Simulation summary

According to HSE06 ΔSCF, an O atom (bonded to 3 Al at 1.74 to 1.88 Å; 2.5 Å from the defect's centre; 2.0 Å into the amorphous Al2O3 from the interface) at an O vacancy (charge +2; 0.1 Å into the amorphous Al2O3 from the interface) in a stack of amorphous HfO2 on amorphous Al2O3 (remark: atoms' shifts narrowly missed their lab check; one small model of the interface; includes a wider rearrangement of the stack; atoms move off their sites; a lower structure may be missing) has an O 1s core-level shift with respect to the mean binding energy in the interior of a-Al₂O₃ without the defect of 0.63 eV.

According to harmonic transition-state theory on optB88-vdW//rev-vdW-DF2, BH₃(ads) → BH₂(ads) + H(ads) on acetylacetonate-covered Ir(111) (3.1 ligands/nm²) (1.61 nm² cell, acac: acetylacetonate) (remark: the same calculation in rev-vdW-DF2 missed its lab check on clean surfaces' barriers; an adsorbed state may be short-lived; the layer has a lower arrangement that the search missed; the search may have missed a lower arrangement of the layer; no saddle was found on the path; further bonds break past the saddle) has a 200 °C forward rate constant, log10(k/s⁻¹) of 11.0, a 300 °C forward rate constant, log10(k/s⁻¹) of 11.6 and a 400 °C forward rate constant, log10(k/s⁻¹) of 11.9.

At the DD-PBE0 on HSE06 geometries level, interstitial Ru in alpha-Al2O3 (space group R-3c) (charge 0, spin 1, about S6 symmetry, nucleus: Al with 6 O at 1.85 to 2.01 Å, 2.81 Å from the atom with the most spin, mean of 6 alike) (remark: the ground state is unsure) shows an e²qQ/h of ²⁷Al of -1.96 MHz and a Voronoi spin population of the atom of -0.003 electrons.

At the PBEsol on HSE06 geometries level, a substitutional beryllium impurity (Be(Si)) in diamond cubic elemental silicon (space group Fd3̄m) (charge -1, spin 1/2, about Cs symmetry, nucleus: Si with 4 Si at 2.36 to 2.37 Å, 2.36 Å from the atom with the most spin, mean of 2 alike) (remark: probably depends on the cell's size; the isotropic part lacks core polarization) shows a ²⁹Si Fermi contact term of -1.76 MHz and an axial component b of the ²⁹Si hyperfine tensor (A∥ = a + 2b) of -2.17 MHz.

At the LAK with a full core hole on r2SCAN geometries level, an O atom (neighbours Ga at 1.93 Å (which has 4 O), Ga at 1.94 Å (4 O), Ga at 1.97 Å (4 O), Zn at 2.20 Å (4 O); 1.89 Å from the defect) at an O vacancy (charge +2; the missing O was bonded to 2 Ga and 1 Zn; nearest metals Ga at 1.7 Å, Ga at 2.0 Å, Zn at 2.3 Å, Ga at 2.6 Å and Ga at 2.7 Å) in a-Ga-Zn-O (cation ratio Ga:Zn = 1:1) (1 eV broadening, energies calibrated against the measured ZnO peak) (remark: such values missed their lab check; a learned potential made the glass) shows an oxygen K-edge XAS onset (0.25 Mb cross-section threshold) of 533.20 eV, an absorption-weighted mean photon energy ⟨E⟩ at the O K edge from 528 to 548 eV of 538.62 eV, an E_peak (O K-edge XAS, peak 1 of 3) of 534.9 eV, an O K-edge NEXAFS peak energy (2nd peak out of 3) of 538.2 eV and an E_peak (O K-edge absorption, peak 3 of 3) of 542.5 eV.

At the HSE06-D3(BJ)//r2SCAN+rVV10 with a ωB97M-V cluster correction level, the etch step (*Ge)GeF3 + HF(g) + NH3(g) → *GeH + GeF4(g) + NH3(g) (HF breaking the last Ge-Ge back bond, with NH3 as the proton's relay; once the site has reacted with 2 HF) on Ge(111) surface with each topmost Ge atom bonded to one H atom (1.25 nm² surface cell) (remark: r2SCAN+rVV10 missed its lab check on barriers; a higher saddle may lie on the way; a lower path may exist; the saddle covers only a later part of the step) shows a barrier height ΔE‡ above the adsorbed pre-reaction complex of 1.51 eV and a transition state energy ETS referenced to the free reactants of 0.50 eV.

At the ωB97M-V without VV10//ωB97X-D3(BJ) level, gaseous NbF4(NHtBu) (name: (tert-butylamido)tetrafluoroniobium) shows an electric dipole moment of 3.80 D.

According to optB86b-vdW on r2SCAN geometries, vacancy-mediated migration of vanadium in niobium diboride (space group P6/mmm) (substituting for Nb, as a complex with a vacant Nb site) (remark: not checked against measurements) has an Eb(solute–vacancy), with Eb > 0 for attraction of -0.03 eV.